First-principles data

formula, symmetry, system, theory, remark, result
ordered ZnSe0.25S0.75, #215, "antimony atom occupying a zinc lattice site, an ordered alloy", DFT (r2SCAN), -, N_unpaired (q = +2) 1; N_unpaired (q = +1) 0.0; N_unpaired (q = 0) 1; N_unpaired (q = -1) 0.0; Sb local moment for q = +2 (PAW sphere) 0.12 μB; Sb local moment for q = 0 (PAW sphere) 0.28 μB
Dy2O3, Ia-3, interstitial K, DFT (r2SCAN), a lower state may be missing, N_unpaired (q = +1) 0.0; N_unpaired (q = 0) 1